First-principles data

gaseous OsC4O4 in the saturated vapor over solid Os3(CO)12, molecular crystal, space group P21/c, 4 formula units per primitive cell / rev-vdW-DF2 (remark: this method missed its lab check on differences between like compounds; melting and decomposition are ignored; this method overstates metal-organics' vapor pressures, on average over tenfold; this functional's sublimation energies depend on the pseudopotentials) / equilibrium mole fraction at the temperature corresponding to a vapor pressure of 1 mmHg 1.6e-13
gaseous Zn2(C6H12NS2)4 in the saturated vapor over solid Zn2(C6H12NS2)4 (C6H12NS2 has SMILES CCN(C(=S)[S-])C(C)C), molecular crystal, space group P21/c, 2 formula units per primitive cell / r2SCAN-D4//rev-vdW-DF2 (remark: the same calculation in rev-vdW-DF2 missed its lab check on differences between like compounds; melting and decomposition are ignored; this method overstates metal-organics' vapor pressures, on average over tenfold) / equilibrium mole fraction at the temperature corresponding to a vapor pressure of 1 mmHg 6.5e-07
gaseous GaC4Cl2H10NO in the saturated vapor over solid Ga2(dmae)2Cl4, molecular crystal, SG P21/c, 2 f.u./primitive cell / rev-vdW-DF2 (remark: this method missed its lab check on differences between like compounds; melting and decomposition are ignored; this method overstates metal-organics' vapor pressures, on average over tenfold; this functional's sublimation energies depend on the pseudopotentials) / equilibrium mole fraction at the temperature corresponding to a vapor pressure of 1 mmHg 0.82
gaseous Al2Cl6 in the saturated vapor over solid AlCl3, layered form in space group C2/m, primitive cell containing 2 formula units / r2SCAN+rVV10//rev-vdW-DF2 (remark: the same calculation in rev-vdW-DF2 missed its lab check on differences between like compounds; melting and decomposition are ignored) / equilibrium mole fraction at the temperature corresponding to a vapor pressure of 1 mmHg 1